DFT results

tetragonal SrTiO3 (I4/mcm), Mo substituting for Sr, 1 in 8 / HSE06 (remark: doubtful: differences from other cells or methods may come from unequal k-meshes, smearings or other settings) / maximum local spin moment: 2.102 μB